Relaxed structures from a DFT study of a Si vacancy near the interface of SiO2 on relaxed Si0.5Ge0.5(001)

They can include metastable forms and reference structures, such as a clean host or a free molecule. Learned potentials proposed many of the starting structures, and made any amorphous part.

A periodic cell (Ge94H8O144Si177), relaxed in HSE06:
423
Lattice="11.1006 11.1006 0 -11.1006 11.1006 0 0.0499 0.6202 30.3851" pbc="T T T"
O -0.568 5.455 0.169
O -0.477 16.465 0.202
O -0.093 0.43 0.313
O -5.731 9.206 0.436
O -7.532 11.012 0.425
O 3.494 11.041 0.447
O -0.166 11.448 0.388
Ge 1.742 7.283 0.517
O 5.296 9.22 0.474
Ge 6.634 12.273 0.533
Ge 1.743 18.421 0.529
Ge -4.412 12.276 0.601
Si -4.5 6.278 0.746
Si 4.686 15.864 0.73
Si 0.997 1.542 0.82
Si 9.973 10.345 0.768
Si -4.444 17.453 0.831
Si -1.565 4.428 0.927
Si -1.18 10.251 0.851
Si -6.272 15.878 0.855
Si 0.832 12.608 0.956
Si -1.564 15.551 0.993
Si -5.278 8.262 1.699
Si 5.855 8.353 1.75
Si -8.315 11.514 1.805
Si 2.678 11.472 1.837
Si 2.913 5.715 1.933
Ge 0.117 8.524 1.925
Ge 5.622 14.026 1.942
Si 2.823 16.785 1.908
Ge 0.176 19.764 1.889
Si 8.262 11.296 2.03
Si -2.89 11.193 2.119
Ge -0.117 3.046 2.163
Ge -5.196 14.083 2.153
Si -2.901 5.647 2.317
Ge -0.373 14.052 2.391
Si -2.818 16.864 2.381
Ge -6.889 7.15 3.227
Si 1.496 4.37 3.335
Ge 4.28 7.194 3.253
Si -4.131 9.627 3.288
Si 7.006 9.793 3.299
Si 1.52 9.893 3.275
Si -9.502 9.974 3.278
Ge -6.866 12.726 3.313
Ge 4.098 12.72 3.31
Si 1.372 15.459 3.337
Ge -1.301 18.427 3.321
Ge -1.354 7.15 3.36
Ge -1.496 1.58 3.483
Si 6.948 15.264 3.546
Ge -1.86 12.577 3.814
Si -3.696 15.387 3.928
Ge -5.518 11.12 4.606
Ge 5.535 11.217 4.636
Si 2.852 3 4.719
Ge 0.064 5.705 4.727
Si 2.866 8.549 4.7
Si -8.23 8.553 4.672
Ge 0 11.18 4.706
Ge -11.02 11.254 4.694
Si 2.739 14.105 4.725
Ge 5.515 16.77 4.731
Ge 0.003 16.898 4.692
Ge 5.631 5.728 4.756
Si -2.72 8.477 4.784
Si 8.395 8.598 4.772
Si -2.769 2.93 4.936
Ge -3.828 12.508 5.776
Si -1.695 15.566 5.806
Si 4.216 4.349 6.101
Ge -4.098 7.039 6.115
Ge 1.511 7.104 6.088
Ge 6.986 7.205 6.141
Si -6.908 9.871 6.103
Si 4.134 9.94 6.1
Si 9.756 9.942 6.132
Ge -9.62 12.681 6.092
Ge 1.357 12.677 6.075
Si 4.093 15.447 6.126
Ge 1.463 18.268 6.081
Si -1.346 4.347 6.158
Si -1.326 9.801 6.151
Ge 6.928 12.579 6.161
Ge -5.318 14.034 7.28
Ge -0.196 14.136 7.277
Ge 0.073 2.977 7.508
Si -2.737 5.669 7.53
Si 2.845 5.684 7.495
Ge -5.517 8.496 7.476
Ge 0.081 8.466 7.528
Ge 5.551 8.614 7.5
Si -2.709 11.177 7.459
Si 8.366 11.245 7.529
Si -8.254 11.251 7.471
Si 2.75 11.28 7.481
Ge 5.528 14.069 7.496
Si 2.743 16.809 7.487
Si -2.757 16.864 7.47
Ge 0.059 19.67 7.503
Si -4.103 9.863 8.846
Ge -6.812 12.668 8.772
Ge -1.409 12.667 8.816
Si -4.066 15.428 8.817
Si 1.303 15.437 8.763
Ge -1.368 1.572 8.889
Si 1.483 4.335 8.878
Ge -1.378 7.081 8.908
Ge 4.172 7.134 8.866
Si -9.616 9.912 8.891
Si 1.453 9.886 8.892
Si 6.99 9.914 8.899
Ge 4.11 12.671 8.891
Si 6.985 15.404 8.884
Ge -1.379 18.242 8.872
Ge 4.141 18.201 8.864
Si -2.765 8.52 10.246
Ge -5.476 11.248 10.246
Ge 0.03 11.273 10.247
Si -8.213 14.077 10.2
Si -2.734 14.069 10.234
Si 2.708 14.105 10.199
Ge -5.512 16.784 10.214
Ge -0.003 16.781 10.249
Ge 5.559 16.788 10.246
Si -2.736 2.966 10.272
Ge 0.043 5.653 10.277
Si -8.289 8.517 10.272
Si 2.81 8.52 10.278
Si 8.324 8.535 10.255
Ge 5.579 11.281 10.28
Ge 0.061 22.361 10.281
Ge -4.132 7.109 11.645
Si -6.906 9.887 11.622
Si -1.413 9.894 11.598
Si 4.18 9.888 11.64
Ge -9.588 12.699 11.641
Si -6.924 15.449 11.623
Si -1.4 15.413 11.649
Si 4.103 15.445 11.601
Ge -4.123 18.202 11.642
Ge 1.44 18.17 11.639
Si -1.403 20.987 11.611
Si -1.383 4.309 11.664
Ge 1.451 7.075 11.656
Ge -4.074 12.683 11.662
Ge 1.439 12.7 11.666
Ge 7.009 12.688 11.685
Si -2.769 5.678 13.005
Ge -0.033 8.493 12.96
Si -2.716 11.243 13.037
Si 8.383 11.24 13.037
Si -8.227 11.259 13.002
Si 2.847 11.268 13.005
Ge -5.487 14.152 13.027
Ge 5.57 14.16 13.012
Si -2.77 16.774 13.01
Ge -0.03 19.583 12.965
Ge 0.062 2.998 13.073
Si 2.796 5.641 13.059
Ge -5.554 8.514 13.061
Ge 5.543 8.506 13.058
Ge 0.025 14.108 13.092
Si 2.776 16.747 13.061
Si 1.394 9.886 14.242
Si 1.408 20.982 14.235
Ge -1.394 7.021 14.397
Si -4.061 9.847 14.394
Si 7.04 9.841 14.388
Ge -6.827 12.683 14.398
Ge 4.257 12.685 14.401
Ge 9.73 12.672 14.444
Ge -1.389 18.113 14.401
Ge 4.074 18.2 14.448
Si 1.462 4.321 14.536
Ge 4.077 7.097 14.453
Ge -1.389 12.675 14.462
Si 1.451 15.422 14.541
Si -4.147 15.549 14.48
Si 6.937 15.55 14.459
Si 2.609 8.525 15.712
Si 2.616 19.628 15.714
Ge 0.106 22.308 15.743
Si -2.723 8.466 15.773
Ge -5.37 11.248 15.793
Ge 0.095 11.209 15.754
Ge 5.723 11.243 15.782
Si -2.778 14.137 15.788
Si 8.319 14.133 15.76
Si -2.719 19.569 15.766
Ge 0.046 5.741 15.941
Ge 5.533 5.841 15.938
Si -8.268 13.964 15.857
Si 2.823 13.966 15.867
Ge 5.532 16.94 15.93
Ge 0.05 16.844 15.951
Ge -7.339 10.26 16.839
Ge 3.756 10.256 16.834
Si -9.071 11.952 16.95
Si -0.907 20.519 16.94
Si -0.915 9.416 16.95
Si 2.024 11.947 16.954
Si 0.816 7.752 17.09
Si 7.14 12.673 17.136
Si 0.823 18.86 17.091
Si -3.961 12.676 17.153
Si -6.869 15.347 17.191
Si 4.233 15.352 17.195
Ge -1.288 4.148 17.297
Si -4.149 7.31 17.277
Si 6.954 7.322 17.271
Ge -1.274 15.25 17.309
H -0.302 3.065 17.755
H -0.289 14.172 17.779
O -2.733 12.061 18.085
O 8.37 12.064 18.071
O -3.448 6.187 18.213
O -3.433 17.306 18.203
O 3.3 5.073 18.306
O -4.73 8.422 18.348
O 6.372 8.437 18.34
H -7.153 9.869 18.299
H 3.947 9.863 18.293
O 3.32 16.195 18.313
Si -5.625 13.733 18.385
Si 5.477 13.726 18.38
O -1.318 9.87 18.488
O -1.305 20.98 18.475
O 1.837 11.841 18.615
O -9.263 11.856 18.61
O 1.025 7.632 18.741
O 1.038 18.753 18.743
O -6.756 12.618 18.806
O 4.342 12.613 18.796
Si -2.312 5.42 19.059
Si -2.297 16.542 19.05
Si -2.212 11.013 19.198
Si 8.902 11.022 19.186
O 0.891 5.141 19.43
O 0.9 16.26 19.416
Si -8.194 12.635 19.545
Si 2.903 12.644 19.534
O 2.281 14.113 19.544
Si 2.394 15.69 19.543
O 2.291 3.004 19.602
Si 2.391 4.581 19.553
O -1.264 6.534 19.619
O -1.253 17.657 19.613
Si 0.338 6.615 19.797
Si -4.571 9.098 19.812
Si 6.534 9.116 19.802
O -3.55 10.342 19.816
O 7.571 10.346 19.811
O -5.029 14.291 19.783
O 6.078 14.261 19.785
Si 0.349 17.732 19.795
O -6.025 9.612 20.337
O 5.089 9.659 20.325
O -1.305 11.755 20.334
O 9.814 11.768 20.316
O -3.022 15.86 20.338
O -3.034 4.738 20.35
Si -4.479 15.36 20.837
O -4.031 8.037 20.926
O 7.051 8.043 20.916
Si 6.622 15.312 20.861
O -5.543 16.571 20.932
O 2.983 5.047 20.968
O -7.962 12.118 21.041
O 3.129 12.168 21.046
O 2.972 16.116 20.977
O 5.544 16.507 20.989
O 3.856 7.483 21.081
O 3.869 18.537 21.15
O 0.721 6.963 21.321
O 0.731 18.059 21.324
Si 4.155 5.968 21.544
Si -6.813 8.93 21.587
Si 4.28 8.965 21.555
Si 4.142 17.012 21.595
Si -0.728 11.388 21.809
Si 10.382 11.378 21.791
O -8.123 9.745 22.035
O -1.119 9.841 22.02
O 2.974 9.782 22.01
O 0.87 11.489 22.046
O -1.116 20.927 21.967
O -10.223 11.468 22.051
Si -8.628 11.277 22.238
Si 2.465 11.309 22.232
O -4.352 14.607 22.246
O 6.756 14.532 22.258
Si -4.279 8.058 22.531
Si 6.801 8.074 22.52
O -5.714 8.786 22.791
O 5.36 8.792 22.771
Si 0.462 6.714 22.892
O -1.46 12.298 22.918
O 9.639 12.27 22.906
Si 0.445 17.815 22.891
O -4.263 6.547 23.079
O -4.262 17.677 23.098
O 4.114 5.856 23.151
O 4.059 16.87 23.201
O -0.128 5.255 23.263
O -3.139 8.856 23.322
O 7.939 8.897 23.286
Si -1.544 9.031 23.338
O -0.143 16.358 23.274
O -0.763 18.763 23.333
Si -1.564 20.132 23.286
O -0.717 7.678 23.371
O 1.817 6.96 23.737
O -8.095 11.75 23.689
O 2.988 11.771 23.689
O 1.792 18.071 23.75
Si -4.698 14.197 23.762
Si 6.419 14.154 23.789
O -6.06 13.356 23.89
O 5.03 13.364 23.959
Si -1.97 12.993 24.28
Si 9.14 12.961 24.275
O 7.543 13.121 24.292
O -3.558 13.19 24.266
O -1.299 3.303 24.373
Si 3.147 6.298 24.373
O -1.261 14.408 24.422
Si 3.099 17.379 24.407
Si -1.042 4.863 24.543
Si -4.004 5.904 24.542
O 6.405 15.542 24.632
O -4.758 15.57 24.631
Si -1.051 15.977 24.563
Si -4.031 17.02 24.559
O -1.183 20.89 24.617
O -2.415 5.7 24.681
O -1.171 9.785 24.677
Si -7.113 12.484 24.748
O -2.448 16.776 24.697
Si 3.939 12.502 24.779
O 2.831 4.988 25.243
O 3.887 7.371 25.323
O 2.709 16.116 25.322
O 3.891 18.459 25.311
O -4.612 6.947 25.631
O -1.64 12.141 25.604
O 9.543 12.13 25.598
O -7.986 13.521 25.614
O 3.029 13.536 25.62
O 6.47 6.953 25.665
O -6.403 11.476 25.816
O -0.232 5.122 25.909
Si -0.976 10.722 25.934
Si 10.17 10.681 25.891
O 4.621 11.483 25.855
O -0.249 16.285 25.924
O 0.669 21.876 26.088
O 0.612 10.89 26.168
Si 3.184 3.857 26.325
Si -5.965 7.537 26.335
Si 5.112 7.536 26.372
Si 3.123 14.959 26.362
O -5.894 9.093 26.783
O 5.157 9.095 26.822
O 4.592 15.219 26.975
Si -6.593 10.521 27.129
O -6.507 15.205 27.074
O -1.646 10.049 27.243
Si 4.437 10.516 27.158
O -1.585 21.083 27.196
O -8.183 10.342 27.362
O 2.847 10.33 27.395
O 2.112 3.878 27.501
Si -0.498 5.055 27.491
Si -9.659 10.941 27.496
Si -0.49 16.198 27.508
Si 1.398 10.985 27.575
O 2.174 14.953 27.65
O 4.882 6.636 27.702
O 4.918 17.743 27.665
O -2 5.562 27.835
O -9.73 12.492 27.879
O -1.973 16.72 27.896
O 1.397 12.516 28.04
O -0.309 14.667 28.046
O -0.314 3.536 28.065
Si 5.147 16.204 28.124
O 0.568 6.067 28.182
Si -5.93 16.213 28.192
O 0.593 17.195 28.195
Si 1.161 2.908 28.342
O 6.702 15.79 28.266
O -4.358 15.857 28.27
O -6.03 11.139 28.54
Si 1.134 14.04 28.46
O 4.994 11.136 28.567
Si -0.927 20.715 28.625
O 0.634 21.184 28.604
Si -0.98 9.634 28.653
O 0.571 10.124 28.663
O -0.918 8.056 28.906
Si -3.13 5.382 28.971
Si -3.113 16.541 29.021
O -0.913 19.155 28.99
Si 0.199 7.004 29.45
Si 0.218 18.09 29.495
O -3.677 6.769 29.647
O 4.412 16.036 29.554
H 7.364 13.43 29.665
O -6.552 16.028 29.679
O -3.651 17.924 29.716
O -1.812 10.332 29.845
O 9.355 10.403 29.768
H -3.582 13.399 29.775
O 1.563 2.989 29.896
O -2.508 4.433 30.146
O 1.335 14.15 30.059
Si -6.013 11.283 30.183
Si 5.011 11.287 30.205
O -2.525 15.589 30.208
H 2.801 8.919 30.372
H 2.853 19.985 30.351

A periodic cell (Ge94H8O144Si177, charge -1, net moment 1 μB), relaxed in HSE06:
423
Lattice="11.1006 11.1006 0 -11.1006 11.1006 0 0.0499 0.6202 30.3851" pbc="T T T"
O -0.587 5.463 0.16
O -0.547 16.495 0.216
O -0.118 0.392 0.325
O -5.738 9.183 0.424
O -7.555 10.973 0.434
O 3.496 11.042 0.447
O -0.164 11.461 0.385
Ge 1.717 7.304 0.527
O 5.3 9.217 0.467
Ge 6.639 12.265 0.545
Ge 1.714 18.405 0.543
Ge -4.446 12.271 0.587
Si 4.688 15.864 0.74
Si 0.982 1.503 0.815
Si 4.761 4.778 0.798
Si -4.495 6.276 0.757
Si 9.955 10.308 0.799
Si -4.474 17.426 0.823
Si -1.566 4.424 0.926
Si -1.192 10.277 0.855
Si 0.832 12.622 0.962
Si -1.605 15.543 1.006
Si -5.275 8.263 1.702
Si 5.839 8.332 1.744
Si -8.35 11.467 1.813
Si 2.678 11.477 1.838
Si 2.891 5.733 1.926
Ge 0.103 8.55 1.935
Ge 5.626 14.023 1.949
Si 2.822 16.781 1.918
Ge 0.129 19.703 1.928
Ge -0.115 3.034 2.148
Si -2.897 11.23 2.121
Si 8.252 11.276 2.051
Ge -5.303 14.087 2.064
Si -2.894 5.643 2.323
Ge -0.37 14.067 2.395
Si -2.905 16.781 2.412
Ge -6.885 7.152 3.229
Si 1.487 4.37 3.327
Ge 4.253 7.207 3.256
Si -4.131 9.647 3.28
Si 6.999 9.761 3.306
Si -9.529 9.932 3.284
Si 1.513 9.915 3.287
Ge -6.909 12.713 3.281
Ge 4.105 12.712 3.318
Ge -1.343 18.33 3.35
Ge -1.358 7.16 3.364
Si 1.379 15.459 3.354
Ge -1.493 1.572 3.482
Si 6.952 15.263 3.553
Ge -1.859 12.62 3.832
Si -3.868 15.228 3.849
Ge -5.514 11.152 4.592
Ge 5.539 11.199 4.639
Si 2.841 2.994 4.711
Ge 0.061 5.707 4.724
Ge 5.603 5.697 4.698
Si -8.217 8.555 4.684
Si 2.855 8.565 4.698
Ge -11.027 11.237 4.698
Ge -0.002 11.21 4.706
Si 2.75 14.097 4.734
Ge 5.52 16.772 4.735
Ge 0.015 16.862 4.749
Si -2.722 8.496 4.781
Si 8.387 8.557 4.777
Si -2.764 2.925 4.938
Ge -3.816 12.568 5.736
Si -1.585 15.45 5.887
Si 4.204 4.352 6.091
Ge -4.093 7.051 6.113
Ge 1.508 7.11 6.087
Ge 7.002 7.121 6.119
Si -1.324 9.822 6.147
Si -6.893 9.892 6.093
Si 4.151 9.918 6.111
Si 9.753 9.914 6.129
Ge -9.624 12.673 6.087
Ge 1.381 12.671 6.101
Si 4.103 15.445 6.133
Ge 1.483 18.262 6.083
Si -1.345 4.348 6.157
Ge 6.935 12.568 6.16
Ge -5.312 14.049 7.269
Si -2.704 11.219 7.439
Ge -0.09 14.157 7.363
Ge 0.074 2.973 7.505
Si -2.733 5.675 7.528
Si 2.84 5.682 7.49
Ge -5.502 8.518 7.473
Ge 0.08 8.477 7.523
Ge 5.583 8.565 7.478
Si 8.372 11.229 7.526
Si -8.247 11.256 7.47
Si 2.776 11.267 7.488
Ge 5.541 14.064 7.497
Si -2.695 16.817 7.459
Si 2.768 16.814 7.503
Ge 0.071 19.659 7.506
Si -4.081 9.887 8.835
Ge -6.803 12.681 8.763
Ge -1.374 12.671 8.82
Si -4.045 15.427 8.812
Si 1.38 15.431 8.823
Ge -1.365 1.564 8.885
Si -4.105 4.304 8.884
Si 1.483 4.333 8.877
Ge -1.372 7.089 8.906
Ge 4.181 7.124 8.861
Si -9.608 9.912 8.886
Si 1.464 9.882 8.895
Si 7 9.888 8.89
Ge 4.13 12.665 8.9
Ge -1.373 18.232 8.873
Ge 4.165 18.214 8.863
Si -2.756 8.533 10.242
Ge -5.468 11.255 10.239
Si -8.206 14.078 10.198
Si -2.717 14.065 10.232
Si 2.763 14.105 10.24
Ge -5.495 16.779 10.208
Ge 5.576 16.793 10.248
Si -2.726 2.963 10.27
Ge 0.045 5.655 10.275
Si -8.276 8.521 10.271
Si 2.823 8.514 10.275
Ge -11.029 11.259 10.279
Ge 0.044 11.269 10.254
Ge 5.597 11.265 10.274
Ge 0.018 16.782 10.253
Si -2.757 19.632 10.258
Ge -4.115 7.115 11.643
Si -6.893 9.892 11.618
Si -1.397 9.892 11.603
Si 4.192 9.884 11.639
Ge -9.579 12.701 11.639
Si -6.911 15.449 11.619
Si -1.385 15.413 11.646
Si 4.143 15.448 11.627
Ge -4.111 18.2 11.639
Ge 1.456 18.172 11.641
Si -1.39 20.988 11.614
Si -1.375 4.308 11.663
Ge 1.461 7.071 11.654
Ge -4.06 12.682 11.657
Ge 1.458 12.696 11.672
Ge 7.023 12.68 11.682
Si -2.757 5.68 13.006
Ge -0.019 8.489 12.962
Si -2.705 11.242 13.037
Si 8.398 11.241 13.039
Si -8.217 11.261 13.001
Si 2.863 11.265 13.007
Ge -5.474 14.15 13.022
Ge 5.601 14.158 13.026
Si -2.756 16.773 13.007
Ge -0.013 19.585 12.966
Ge 0.073 2.999 13.072
Si 2.808 5.639 13.056
Ge -5.543 8.517 13.058
Ge 5.558 8.504 13.056
Ge 0.039 14.109 13.091
Si 2.792 16.75 13.066
Si 1.409 9.883 14.243
Si 1.421 20.983 14.236
Ge -1.38 7.018 14.399
Ge 4.088 7.097 14.448
Si -4.048 9.844 14.393
Si 7.051 9.842 14.387
Ge -6.815 12.684 14.395
Ge 4.272 12.685 14.402
Ge 9.742 12.674 14.446
Ge -1.376 18.114 14.398
Ge 4.087 18.204 14.449
Si 1.474 4.32 14.534
Ge -1.377 12.676 14.459
Si 1.464 15.423 14.542
Si -4.136 15.547 14.475
Si 6.959 15.551 14.47
Si 2.622 8.523 15.712
Si 2.628 19.629 15.717
Ge 0.117 22.308 15.743
Si -2.711 8.464 15.773
Ge -5.36 11.246 15.789
Ge 0.106 11.209 15.751
Ge 5.735 11.242 15.785
Si -2.768 14.137 15.785
Si 8.337 14.134 15.769
Si -2.706 19.569 15.762
Ge 0.06 5.739 15.943
Si -8.257 13.962 15.856
Si 2.837 13.967 15.867
Ge -5.558 16.939 15.93
Ge 5.543 16.943 15.932
Ge 0.061 16.845 15.951
Ge -7.327 10.26 16.839
Ge 3.765 10.258 16.834
Si -0.902 9.416 16.947
Si -9.06 11.95 16.948
Si -0.897 20.519 16.94
Si 2.034 11.95 16.951
Si 0.828 7.753 17.086
Si -3.952 12.674 17.147
Si 7.149 12.675 17.138
Si 0.833 18.86 17.093
Si -6.861 15.349 17.189
Si 4.241 15.357 17.198
Ge -1.27 4.146 17.302
Si -4.138 7.308 17.278
Si 6.96 7.322 17.256
Ge -1.271 15.255 17.309
H -0.285 3.067 17.771
H -0.288 14.18 17.791
O -2.726 12.061 18.082
O 8.37 12.063 18.082
O -3.444 6.181 18.216
O -3.431 17.318 18.207
O 3.307 5.071 18.308
O 6.367 8.445 18.313
H -7.139 9.873 18.301
H 3.949 9.869 18.295
O 3.322 16.196 18.317
O -4.714 8.421 18.354
Si -5.615 13.733 18.379
Si 5.488 13.734 18.381
O -1.308 9.869 18.486
O -1.297 20.98 18.477
O -9.255 11.848 18.609
O 1.846 11.846 18.614
O 1.037 7.638 18.739
O 1.045 18.755 18.747
O -6.751 12.624 18.805
O 4.351 12.623 18.798
Si -2.296 16.548 19.05
Si -2.3 5.42 19.058
Si -2.2 11.015 19.193
Si 8.905 11.016 19.189
O 0.892 5.146 19.423
O 0.906 16.266 19.438
Si 2.388 4.579 19.546
Si -8.19 12.637 19.54
Si 2.911 12.649 19.533
O 2.282 3.002 19.593
O -1.259 6.544 19.613
O 2.285 14.116 19.557
Si 2.401 15.694 19.551
O -1.25 17.662 19.616
Si 0.343 6.623 19.79
Si -4.558 9.102 19.814
Si 6.53 9.106 19.781
O -3.536 10.346 19.818
O 7.576 10.33 19.812
O -5.011 14.284 19.777
O 6.094 14.26 19.789
Si 0.351 17.741 19.801
O -6.014 9.616 20.337
O 5.088 9.65 20.313
O -1.29 11.76 20.325
O 9.81 11.763 20.325
O -3.024 15.872 20.339
O -3.016 4.738 20.354
Si -4.478 15.358 20.832
O -4.021 8.046 20.936
O 7.037 8.011 20.878
Si 6.639 15.313 20.863
O -5.558 16.556 20.923
O 2.971 5.037 20.969
O -7.955 12.127 21.039
O 3.14 12.166 21.043
O 2.987 16.12 20.982
O 5.562 16.51 20.988
O 3.846 7.474 21.069
O 3.885 18.538 21.157
O 0.724 6.973 21.314
O 0.719 18.087 21.331
Si 4.144 5.96 21.538
Si 4.28 8.954 21.542
Si -6.804 8.936 21.586
Si 4.161 17.012 21.598
Si -0.717 11.395 21.802
Si 10.386 11.383 21.797
O -8.119 9.749 22.024
O 2.984 9.78 22.009
O -1.122 9.852 22.017
O -10.217 11.474 22.045
O 0.882 11.485 22.044
O -1.107 20.933 21.988
Si -8.622 11.281 22.231
Si 2.478 11.308 22.23
O -4.35 14.605 22.242
O 6.772 14.538 22.263
Si 6.798 8.036 22.482
Si -4.275 8.073 22.539
O -5.71 8.801 22.794
O 5.366 8.765 22.751
Si 0.464 6.733 22.885
O -1.445 12.313 22.905
O 9.652 12.282 22.914
Si 0.464 17.841 22.902
O 4.102 5.854 23.147
O -4.261 6.563 23.088
O -4.267 17.639 23.061
O 7.943 8.846 23.241
O 4.084 16.862 23.204
O -0.113 5.273 23.268
O -3.138 8.875 23.332
Si -1.543 9.046 23.338
O -0.136 16.388 23.279
Si -1.572 20.138 23.3
O -0.723 7.689 23.359
O -0.703 18.813 23.398
O 1.819 6.996 23.724
O -8.091 11.748 23.683
O 3.003 11.775 23.684
O 1.827 18.078 23.735
Si -4.689 14.192 23.758
Si 6.434 14.161 23.794
O -6.049 13.348 23.887
O 5.04 13.377 23.96
Si -1.956 13.004 24.268
Si 9.153 12.979 24.28
O 7.553 13.122 24.298
O -3.547 13.185 24.257
O -1.305 3.329 24.352
Si 3.138 6.317 24.364
O -1.262 14.427 24.399
Si 3.121 17.378 24.404
Si -1.033 4.882 24.544
Si -3.992 5.917 24.549
Si -4.028 17.018 24.538
O -4.743 15.564 24.63
O 6.427 15.55 24.637
Si -1.047 15.994 24.562
O -1.315 20.928 24.639
O -2.402 5.726 24.68
O -1.156 9.798 24.674
Si -7.116 12.492 24.744
O -2.443 16.796 24.68
Si 3.947 12.515 24.777
O 2.791 5.017 25.238
O 3.891 7.391 25.302
O 2.712 16.123 25.32
O 3.909 18.459 25.306
O -4.599 6.956 25.642
O 6.474 6.973 25.621
O -1.615 12.158 25.592
O 9.58 12.177 25.613
O -7.999 13.547 25.576
O 3.03 13.548 25.608
O -6.422 11.49 25.825
O -0.229 5.126 25.914
Si -0.96 10.737 25.932
Si 10.136 10.697 25.905
O 4.628 11.503 25.857
O -0.258 16.282 25.932
O 0.643 21.811 26.069
O 0.628 10.898 26.165
Si 3.164 3.875 26.304
Si -5.957 7.542 26.341
Si 5.124 7.558 26.342
Si 3.122 14.966 26.363
O -5.898 9.101 26.777
O 5.176 9.115 26.792
O -6.518 15.237 27.023
O 4.589 15.227 26.977
Si -6.612 10.521 27.129
O 9.479 10.029 27.222
O -1.637 10.072 27.24
Si 4.448 10.526 27.155
O -8.204 10.326 27.342
O 2.859 10.325 27.387
O 2.109 3.866 27.496
Si -0.498 5.06 27.497
Si -9.682 10.921 27.472
Si -0.511 16.173 27.516
Si 1.412 10.985 27.575
O 2.167 14.956 27.644
O 4.904 6.661 27.668
O 4.92 17.748 27.668
O -2.002 5.563 27.835
O -9.763 12.485 27.804
O -2.002 16.679 27.888
O 1.423 12.515 28.04
O -0.314 14.636 28.032
O -0.318 3.538 28.063
Si 5.148 16.209 28.13
O 0.566 6.073 28.186
Si -5.955 16.233 28.163
O 0.567 17.158 28.222
Si 1.151 2.887 28.322
O -4.395 15.84 28.287
O 6.702 15.794 28.261
O -6.062 11.131 28.542
Si 1.137 14.035 28.46
O 4.999 11.14 28.566
Si -0.945 20.719 28.633
O 0.613 21.195 28.604
Si -0.977 9.647 28.653
O 0.578 10.127 28.657
O -0.925 8.066 28.89
O -0.917 19.148 28.942
Si -3.131 5.383 28.974
Si -3.136 16.515 29.028
Si 0.189 7.016 29.451
Si 0.187 18.082 29.503
O 4.416 16.04 29.559
O -6.65 16.074 29.613
O -3.679 6.769 29.651
H -3.629 13.369 29.742
H 7.38 13.414 29.679
O -3.66 17.906 29.712
O -1.807 10.347 29.841
O 9.336 10.365 29.798
O 1.557 2.921 29.873
O -2.512 4.43 30.145
O 1.338 14.157 30.056
Si -6.031 11.266 30.19
Si 5.014 11.286 30.21
O -2.538 15.558 30.204
H 2.779 8.931 30.371
H 2.809 19.984 30.362
